Calculations on thermal ALD of Ni2Al3 on Al-terminated Ni2Al3(10-11) from Ni(CH2CHCH2)Cp, then AlH(CH3)2 (doses: 10 Pa for 2 s then 100 Pa for 10 s, with 5 s purges) with a mean-field microkinetic model on RPBE//rev-vdW-DF2 (worse than guessing on published processes) (remark: this model missed its lab check; growth from the precursor alone may be false; the model has no sink for the precursor's carbon, so any that stays limits growth; the cycles deposit an excess of the co-reactant's metal; the co-reactant alone keeps depositing its own metal) yield a net areal density of Al atoms added per cycle at 100 °C of 1300 atoms/nm² and a net areal density of Ni atoms added per cycle at 100 °C of 0.00 atoms/nm². With a mean-field microkinetic model on r²SCAN+rVV10//rev-vdW-DF2 (worse than guessing on published processes), we obtain for thermal ALD of CuAl2 on Al/Cu-terminated θ-CuAl2(101) from Cu(P(CH3)3)Cp, then Al(C2H5)3 (doses: 10 Pa for 2 s then 100 Pa for 10 s, with 5 s purges) (remark: this model missed its lab check; the precursor already loosens a ligand as it lands; the model has no sink for the precursor's carbon, so any that stays limits growth; saturation is unsure, as dense layers rebuild the surface; self-limited growth, off the film's composition, with solid C favoured; the amount may depend on the film's assumed reach) a net areal density of Al atoms added per cycle at 300 °C of 1.9 atoms/nm² and a net areal density of Cu atoms added per cycle at 300 °C of 4.1 atoms/nm².